Calculated properties

* Sb at a Σ17(530)[001] STGB of bcc Mo, substitutional at the most open Mo site, one solute per 0.87 nm²: r²SCAN (remark: this method missed its lab check) segregation energy ΔE_seg from a bulk Mo substitutional site (negative if bound) -0.87 eV